Calculations on a vacancy on the Se sublattice in Zn8TeSe7 (F-43m) (24g position, fractional coordinates 0.5, 0.25, 0.25, growth environment where the defect forms most readily) with r²SCAN with HSE06 band edges (remark: further charges may be stable) yield a formation energy with Fermi level in mid gap of 1.88 eV.

With r²SCAN+rVV10 with HSE06 band edges, we obtain for a vacancy on the As sublattice in Sr4As2O (I4/mmm) (at the allowed chemical potentials that minimize its formation energy) (remark: further charges may be stable) a formation energy with Fermi level in mid gap of 0.05 eV.

Calculations on Si substituting for Al in BaAl(BO3)F2 (P-62c) (at the allowed chemical potentials that minimize its formation energy) with r²SCAN with HSE06 band edges (remark: further charges may be stable) yield a formation energy with Fermi level in mid gap of 0.26 eV.

With r²SCAN+rVV10 with HSE06 band edges, we obtain for Li substituting for Cd in Cd7ZnTe8 (F-43m) (24g position, fractional coordinates 0.0, 0.25, 0.25, growth environment where the defect forms most readily) a formation energy with Fermi level in mid gap of 0.15 eV.

With r²SCAN with HSE06 band edges, we obtain for P substituting for As in SrGa2As2 (P2/m) (defect on 2n (0.24, 0.5, 0.02), at its most favourable allowed chemical potentials) a formation energy with Fermi level in mid gap of 0.01 eV.

With r²SCAN with HSE06 band edges, we obtain for an interstitial Cu atom in PtS (P4_2/m) (at the allowed chemical potentials that minimize its formation energy) a formation energy with Fermi level in mid gap of 1.19 eV.

With r²SCAN with HSE06 band edges, we obtain for an interstitial Li atom in Cd2(SO4)(OH)2 (C2/c) (at the allowed chemical potentials that minimize its formation energy) (remark: further charges may be stable) a formation energy with Fermi level in mid gap of 0.46 eV.

With r²SCAN with HSE06 band edges, we obtain for F substituting for O in HfSnSi2O7 (C2) (Wyckoff position 4c at (0.14, 0.19, 0.26), growth conditions giving the defect its lowest formation energy) a formation energy with Fermi level in mid gap of 1.01 eV.

With r²SCAN with HSE06 band edges, we obtain for Li on Mg's site in CaMg2As2 (P-3m1) (in the growth that favours it most) a formation energy with Fermi level in mid gap of -0.29 eV.

Calculations on Dy on Ag's site in AgIn2SbTe2 (Cmc21) (in the growth that favours it most) with r²SCAN+rVV10 with HSE06 band edges (remark: further charges may be stable) yield a formation energy with Fermi level in mid gap of 1.87 eV.

With r²SCAN with HSE06 band edges, we obtain for interstitial H in Be2Si2As3P (C2) (in the growth that favours it most) a formation energy with Fermi level in mid gap of 1.99 eV.

Calculations on As substituting for Se in Ba2B4Se13 (P2_1/c) (site 4e, (x, y, z) = (0.04, 0.15, 0.84), μ limit with the lowest defect E_form) with r²SCAN with HSE06 band edges yield a formation energy with Fermi level in mid gap of 0.96 eV.

Calculations on interstitial H in ZnO2 (Pa-3) (in equilibrium with the phases into which the crystal would decompose) with r²SCAN with HSE06 band edges yield a formation energy with Fermi level in mid gap of 0.32 eV.

With r²SCAN with HSE06 band edges, we obtain for an interstitial H atom in ilmenite-type ZnGeO3 (at the allowed chemical potentials that minimize its formation energy) a formation energy with Fermi level in mid gap of 0.24 eV.

With r²SCAN with HSE06 band edges, we obtain for a vacancy on the O sublattice in BiScO3 (R3c) (at the allowed chemical potentials that minimize its formation energy) (remark: further charges may be stable) a formation energy with Fermi level in mid gap of 1.66 eV.

Calculations on a vacancy on the O sublattice in LuY3O6 (C2) (Wyckoff position 4c at (0.14, 0.38, 0.26), growth conditions giving the defect its lowest formation energy) with r²SCAN with HSE06 band edges yield a formation energy with Fermi level in mid gap of -0.99 eV.

Calculations on a vacancy on the O sublattice in NaY(PO4)F (C2/m) (Wyckoff position 4i (0.24, 0, 0.99), at the chemical potential limit that most favours the defect) with r²SCAN with HSE06 band edges yield a formation energy with Fermi level in mid gap of 1.09 eV.

Calculations on N substituting for O in BaAg2O2 (I4_1/amd) (host decomposition products as atomic reservoirs) with r²SCAN with HSE06 band edges yield a formation energy with Fermi level in mid gap of 4.54 eV.

With r²SCAN with HSE06 band edges, we obtain for a vacancy on the O sublattice in Al2MoO6 (P4_2/mnm) (Wyckoff position 8j (0.3, 0.3, 0.33), chemical potential limit giving the lowest defect formation energy) (remark: further charges may be stable) a formation energy with Fermi level in mid gap of -0.34 eV.

With r²SCAN with HSE06 band edges, we obtain for Au on Sc's site in Au3ScO6 (P-1) (in equilibrium with the phases into which the crystal would decompose) a formation energy with Fermi level in mid gap of 1.38 eV.

With r²SCAN with HSE06 band edges, we obtain for Al substituting for Mg in MgCdO2 (R-3m) (at the allowed chemical potentials that minimize its formation energy) a formation energy with Fermi level in mid gap of -0.58 eV.

Calculations on Cl substituting for S in Au3SbS3 (R3c) (at the allowed chemical potentials that minimize its formation energy) with r²SCAN with HSE06 band edges yield a formation energy with Fermi level in mid gap of 1.35 eV.

With r²SCAN with HSE06 band edges, we obtain for a vacancy on the Ba sublattice in Ba8In8O19 (Cm) (4b site (0.02, 0.36, 0.99), under growth conditions most favorable to the defect) (remark: further charges may be stable) a formation energy with Fermi level in mid gap of 4.36 eV.

With r²SCAN+rVV10 with HSE06 band edges, we obtain for Ni substituting for W in WMoS4 (Cmm2) (at the allowed chemical potentials that minimize its formation energy) a formation energy with Fermi level in mid gap of 2.62 eV.